According to PBEsol, the neutral Heᵢ defect in YLuS₃ (Cmcm) (30-atom simulation cell, with respect to the elemental phases) has an energy of formation of 1.20 eV.
At the MACE-MPA-0 (machine-learned potential) level, the neutral P_As defect (site 4 of 4) in In₇PAs₄Sb₂ (P1) (28-atom simulation cell, with respect to the elemental phases) shows an energy of formation of 0.07 eV.
At the r2SCAN+SOC level, the neutral Vac_Pt defect in PtAu (P6₃/mmc) (platinum-rich, 48 atoms/cell) (remark: doubtful: it includes the strain energy of another functional's geometry) shows an energy of formation of 1.17 eV.
According to PET-OMat-S (machine-learned potential), the neutral Vac_H defect in B2 RbH (rubidium-rich, 32 atoms/cell) has an energy of formation of 0.78 eV.
At the HSE06 level, a neutral N interstitial in In2GaAl3N6 (Pm) (24-atom cell, from the pure elements) (remark: doubtful: it includes the strain energy of another functional's geometry) shows an energy of formation of 3.64 eV.
According to HSE06, the neutral Vac_Br defect in Mo₃S₃Br (R3̄) (28-atom simulation cell, with respect to the elemental phases) (remark: doubtful: it includes the strain energy of another functional's geometry) has an energy of formation of 2.85 eV.
At the SevenNet-l3i5 (machine-learned potential) level, the neutral Vac_Hg defect (next to 3 S and 1 Se) in CdHgSSe (P3m1) (36-atom simulation cell, with respect to the elemental phases) shows an energy of formation of 1.68 eV.
According to r²SCAN, the neutral Cuᵢ defect in GaAl₂P₂As (Cm) (36-atom simulation cell, with respect to the elemental phases) (remark: doubtful) has an energy of formation of 2.21 eV.
According to LDA, the neutral Vac_N defect in GaAlNSb (Cc) (40-atom simulation cell, with respect to the elemental phases) (remark: doubtful: it includes the strain energy of another functional's geometry) has an energy of formation of 2.31 eV.
According to PET-OMat-S (machine-learned potential), a neutral Zn vacancy (14-fold site) in YCo2Zn10 (C2/m) (26-atom cell, from the pure elements) has an energy of formation of 1.06 eV.
At the PBEsol level, a neutral O vacancy (site 1 of 5) in NbTi5O12 (C2/m) (36-atom cell, from the pure elements) shows an energy of formation of 5.12 eV.
At the BEEF-vdW level, the neutral Vac_Te defect (4-fold site) in Ga₂Te₅ (C2/m) (tellurium-rich, 35 atoms/cell) (remark: doubtful: it includes the strain energy of another functional's geometry) shows an energy of formation of 1.14 eV.
At the OFR2 level, the neutral Vac_Pt defect in Nb₃Mo₃PtAl (R3) (32-atom simulation cell, with respect to the elemental phases) (remark: doubtful: it includes the strain energy of another functional's geometry) shows an energy of formation of 4.33 eV.
According to r2SCAN+SOC, the neutral Vac_Sb defect in Au₄InBiSb₂ (I4/mmm) (32-atom simulation cell, with respect to the elemental phases) (remark: doubtful: it includes the strain energy of another functional's geometry) has an energy of formation of 0.87 eV.
At the PET-MAD-S 1.6 (machine-learned potential) level, a neutral N vacancy (next to 6 Ti) in HfTiInN (P-3m1) (32-atom cell, from the pure elements) shows an energy of formation of 4.92 eV.
At the PBEsol level, the neutral Vac_Fe defect (site 5 of 5) in Fe₁₄AlSi (P4/mmm) (32-atom simulation cell, with respect to the elemental phases) shows an energy of formation of 1.83 eV.
At the BEEF-vdW level, the neutral Au_Pd defect (next to 10 Au and 2 Pd) in Pd₃Au₇ (C2/m) (gold-rich, 30 atoms/cell) (remark: doubtful: it includes the strain energy of another functional's geometry) shows an energy of formation of 0.12 eV.
At the r2SCAN+rVV10 level, the neutral Va_Nb defect (12-fold site) in Nb₃VRu₄ (P4/mmm) (32-atom simulation cell, with respect to the elemental phases) shows an energy of formation of 2.08 eV.
According to rVV10, the neutral Vac_O defect (2-fold site) in CaP₂O₄H₄ (C2/c) (44-atom simulation cell, with respect to the elemental phases) has an energy of formation of 4.09 eV.
At the SG4 level, the neutral Ag_Pd defect in L11 PdAg (palladium-rich, 32 atoms/cell) (remark: doubtful: it includes the strain energy of another functional's geometry) shows an energy of formation of 0.06 eV.
At the PBEsol level, the neutral Vac_Zn defect (site 4 of 6) in ordered ZnS₀.₁₂₅Se₀.₈₇₅ (P1) (32-atom simulation cell, with respect to the elemental phases) shows an energy of formation of 3.20 eV.
According to HSE06, a neutral Ba vacancy (4-fold site) in Ba2Ag (P31m) (27-atom cell, Ba-rich) (remark: doubtful: it includes the strain energy of another functional's geometry) has an energy of formation of 0.11 eV.
According to LDA, a neutral Al vacancy (site 1 of 2) in IrCoNi2Al4 (I4mm) (32-atom cell, from the pure elements) (remark: doubtful: it includes the strain energy of another functional's geometry) has an energy of formation of 3.23 eV.
According to SevenNet-0 (machine-learned potential), the neutral Sn_Bi defect in PbBi₂SnO₆ (R3̄) (40-atom simulation cell, with respect to the elemental phases) (remark: doubtful: the cells may differ in a second way, such as a distortion that only some of them made, so their differences needn't come from the stated change) has an energy of formation of -0.55 eV.
At the r²SCAN level, the neutral Cuᵢ defect in Ga₂Al₄N₃P₃ (P3m1) (48-atom simulation cell, with respect to the elemental phases) (remark: doubtful) shows an energy of formation of 2.17 eV.
According to PBEsol, the neutral Hg_Te defect (site 4 of 6) in Cd₃HgZn₂Te₆ (P3m1) (36-atom simulation cell, with respect to the elemental phases) (remark: doubtful) has an energy of formation of 2.52 eV.
According to HSE06, the neutral Sc_Y defect in YScCSe (R3m) (64-atom simulation cell, with respect to the elemental phases) (remark: doubtful: it includes the strain energy of another functional's geometry) has an energy of formation of 0.13 eV.
According to HSE06, a neutral Nb vacancy in PtNb2S4Se2 (C2/m) (27-atom cell, from the pure elements) (remark: doubtful: it includes the strain energy of another functional's geometry) has an energy of formation of 6.86 eV.
According to MS-B86bl, the neutral Cᵢ defect in Fe₃Co₄ (I4/mmm) (iron-rich, 35 atoms/cell) (remark: doubtful: it includes the strain energy of another functional's geometry) has an energy of formation of 1.96 eV.
According to HSE06, the neutral Vac_W defect (site 4 of 4) in TaW (P1̄) (tungsten-rich, 32 atoms/cell) (remark: doubtful: it includes the strain energy of another functional's geometry) has an energy of formation of 5.01 eV.
According to SG4, a neutral Zr vacancy in Zr2Nb5C3 (R-3m) (40-atom cell, from the pure elements) (remark: doubtful: it includes the strain energy of another functional's geometry) has an energy of formation of 2.91 eV.
At the r2SCAN+SOC level, the neutral Sc_In defect in ScPd₅In₂ (I4/mmm) (32-atom simulation cell, with respect to the elemental phases) shows an energy of formation of -1.13 eV.